DFT results

r2SCAN shifted to the HSE06 gap gives Ba2P2O7 (Amm2) a refractive index along the a axis at 589 nm of 1.63, a refractive index along the b axis at 589 nm of 1.63 and a refractive index nc at 589 nm of 1.64.

r2SCAN+U shifted to the HSE06 gap gives Fe1 O6 Os1 Rb1 (No. 149) a n⊥c (λ = 589 nm) of 2.95 and a refractive index nc at 589 nm of 2.35.

r2SCAN+rVV10 shifted to the HSE06 gap gives As4 Ca3 In2 (No. 15) a principal refractive index at 589 nm (axis inclined 32° to c) of 3.63, a refractive index along the b axis at 589 nm of 3.91 and an index of refraction at 589 nm along a principal axis tilted 30° from a of 3.91.

r2SCAN shifted to the HSE06 gap predicts that Gd1 La1 O2 Te1 (No. 107) has a n⊥c (λ = 589 nm) of 2.80 and a refractive index nc at 589 nm of 2.52.

r2SCAN shifted to the HSE06 gap predicts that F5 K4 Tl1 (No. 87) has a n⊥c (λ = 589 nm) of 1.57 and a refractive index nc at 589 nm of 1.58.

r2SCAN+rVV10 shifted to the HSE06 gap gives ordered ZrI1.5Br1.5 (No. 189) a n⊥c (λ = 589 nm) of 2.25 and a refractive index nc at 589 nm of 1.02.

r2SCAN+rVV10 shifted to the HSE06 gap gives Cl1 Pm1 Te1 (No. 129) a n⊥c (λ = 589 nm) of 3.24 and a refractive index nc at 589 nm of 2.94.

r2SCAN shifted to the HSE06 gap predicts that Al2S3 (I41/amd) has a n⊥c (λ = 589 nm) of 2.44 and a refractive index nc at 589 nm of 2.46.

r2SCAN+rVV10 shifted to the HSE06 gap gives Ag3 Se2 Ta1 Te2 (No. 35) a refractive index along the a axis at 589 nm of 3.01, a refractive index along the b axis at 589 nm of 2.86 and a refractive index nc at 589 nm of 2.87.

r2SCAN+rVV10 shifted to the HSE06 gap predicts that C3H3NOS2 (No. 14) has a principal refractive index at 589 nm (axis inclined 5° to c) of 1.73, a refractive index along the b axis at 589 nm of 1.93 and a 589 nm index of refraction with vibration direction approximately normal to (100) of 2.30.

r2SCAN+rVV10 shifted to the HSE06 gap predicts that F5 Hf1 In1 (No. 71) has a refractive index along the a axis at 589 nm of 1.72, a refractive index along the b axis at 589 nm of 1.78 and a refractive index nc at 589 nm of 1.72.

r2SCAN shifted to the HSE06 gap predicts that FrOH·H2O (No. 36) has a refractive index along the a axis at 589 nm of 1.64, a refractive index along the b axis at 589 nm of 1.62 and a refractive index nc at 589 nm of 1.61.

r2SCAN+U shifted to the HSE06 gap gives CrPaO4 (Pbcn) a refractive index along the a axis at 589 nm of 2.20, a refractive index along the b axis at 589 nm of 2.23 and a refractive index nc at 589 nm of 2.16.

r2SCAN+U shifted to the HSE06 gap gives PbInCrF6 (P-31c) a n⊥c (λ = 589 nm) of 1.92 and a refractive index nc at 589 nm of 1.86.

r2SCAN+rVV10 shifted to the HSE06 gap predicts that C7H7Cl2CuNO (No. 2) has a n(589 nm) at 33° from the b axis of 1.65, an index of refraction at 589 nm along a principal axis tilted 51° from a of 1.94 and a principal refractive index at 589 nm (axis inclined 14° to c) of 2.00.

r2SCAN+rVV10 shifted to the HSE06 gap predicts that C12H14O3 (No. 2) has a principal refractive index at 589 nm (axis inclined 52° to c) of 1.61, an index of refraction at 589 nm along a principal axis tilted 33° from a of 1.66 and a refractive index n for 589 nm light polarised nearly perpendicular to (010) of 1.68.

r2SCAN+rVV10 shifted to the HSE06 gap predicts that Cl7 Cs3 Sr2 (No. 139) has a n⊥c (λ = 589 nm) of 1.61 and a refractive index nc at 589 nm of 1.62.

r2SCAN shifted to the HSE06 gap predicts that aluminum vanadate (No. 2) has an index of refraction at 589 nm along a principal axis tilted 31° from a of 1.99, a n(589 nm) at 45° from the b axis of 2.03 and a n (λ = 589 nm, E along another direction 45° from b) of 2.08.

r2SCAN shifted to the HSE06 gap gives barium vanadium sulfide (No. 9) a 589 nm index of refraction with vibration direction approximately normal to (100) of 2.78, a refractive index along the b axis at 589 nm of 3.10 and a principal refractive index at 589 nm (axis inclined 4° to c) of 3.23.

r2SCAN+rVV10 shifted to the HSE06 gap gives UBr4F (I4/m) a n⊥c (λ = 589 nm) of 2.25 and a refractive index nc at 589 nm of 1.72.

r2SCAN+rVV10 shifted to the HSE06 gap predicts that C14H22N8O12 (P-1) has an index of refraction at 589 nm along a principal axis tilted 23° from a of 1.52, a principal refractive index at 589 nm (axis inclined 34° to c) of 1.77 and a n(589 nm) at 46° from the b axis of 1.80.

r2SCAN+U+rVV10 shifted to the HSE06 gap predicts that C1 Cl2 Co2 O3 (No. 11) has a refractive index along the b axis at 589 nm of 1.85, a refractive index n for 589 nm light polarised almost normal to the a–b plane of 1.90 and an index of refraction at 589 nm along a principal axis tilted 7° from a of 1.91.

r2SCAN+rVV10 shifted to the HSE06 gap gives Ag1 F6 P1 Se3 (No. 12) a refractive index n for 589 nm light polarised almost normal to the a–b plane of 1.99, a refractive index along the b axis at 589 nm of 2.09 and an index of refraction at 589 nm along a principal axis tilted 6° from a of 2.21.

r2SCAN shifted to the HSE06 gap gives calcium metagermanate (No. 15) a refractive index along the b axis at 589 nm of 1.70, a refractive index along the a axis at 589 nm of 1.70 and a refractive index n for 589 nm light polarised normal to (001) of 1.80.

r2SCAN+U+rVV10 shifted to the HSE06 gap predicts that Fr2VCl5 (P4/mmm) has a n⊥c (λ = 589 nm) of 1.77 and a refractive index nc at 589 nm of 1.71.

r2SCAN shifted to the HSE06 gap predicts that ZrNb3O6 (R-3) has a n⊥c (λ = 589 nm) of 3.03 and a refractive index nc at 589 nm of 3.11.

r2SCAN+rVV10 shifted to the HSE06 gap gives ordered Ba0.8Sr0.2Te (No. 166) a n⊥c (λ = 589 nm) of 2.52 and a refractive index nc at 589 nm of 2.53.

r2SCAN+rVV10 shifted to the HSE06 gap predicts that C7H9FO3 (No. 19) has a refractive index along the a axis at 589 nm of 1.54, a refractive index along the b axis at 589 nm of 1.58 and a refractive index nc at 589 nm of 1.81.

r2SCAN shifted to the HSE06 gap gives La4Cu3MoO12 (P21/m) a principal refractive index at 589 nm (axis inclined 3° to c) of 2.10, a refractive index along the b axis at 589 nm of 2.12 and a 589 nm index of refraction with vibration direction approximately normal to (100) of 2.16.

r2SCAN shifted to the HSE06 gap predicts that Ba1 O8 P2 Pu1 (No. 12) has a refractive index along the b axis at 589 nm of 1.71, an index of refraction at 589 nm along a principal axis tilted 24° from a of 1.73 and a principal refractive index at 589 nm (axis inclined 28° to c) of 1.78.

r2SCAN+U shifted to the HSE06 gap gives KLiMn(CO3)(PO4) (P21) an index of refraction at 589 nm along a principal axis tilted 25° from a of 1.58, a refractive index along the b axis at 589 nm of 1.69 and a principal refractive index at 589 nm (axis inclined 24° to c) of 1.72.

r2SCAN+rVV10 shifted to the HSE06 gap gives C13H8Cl2N6O2 (P-1) a n(589 nm) at 23° from the b axis of 1.60, a principal refractive index at 589 nm (axis inclined 7° to c) of 2.16 and an index of refraction at 589 nm along a principal axis tilted 27° from a of 2.20.